First-principles data

crystal	symmetry	system	theory	remark	γ_surf [J/m²]	experiment
orthorhombic LaSeBr	No. 62	(010) slab, thickness t = 4.5 Å	PBE	-	0.06	-
hexagonal Ti	No. 191	(10-10) slab, thickness t = 18.5 Å	WC	doubtful: it includes the strain energy of another functional's geometry	2.54	Ti (P63/mmc): mean surface energy 1.7 J/m²